Calculated properties

1T-TiS2 [P-3m1], Sn substituting for Ti, 1 in 9 by HSE06+D3(BJ) => energy of substitution 3.66 eV
Zn<sub>2</sub>HgO<sub>3</sub> [Fdd2], Ga<sub>Zn</sub> (site 1 of 3), 1 out of 8 by DFT-r2SCAN => energy of substitution -1.18 eV
AgNiCoSb<sub>4</sub> [C2/m] by DFT-PBEsol => formation enthalpy -0.07 eV per atom
Ni<sub>2</sub>Co [C2/c] by DFT-PBEsol => longitudinal wave velocity of the polycrystalline aggregate 6.470 km s⁻¹, transverse acoustic velocity v<sub>T</sub> in polycrystalline form 3.551 km s⁻¹, elastic-constant Debye temperature T<sub>D</sub> 540.1 K